Calculated properties

diffusion of the Al vacancy in bulk corundum Al2O3 (charge -3) was studied in GGA-PBEsol (remark: not checked against measurements; no finite-size charge correction), where its migration energy barrier equals 2.13 eV.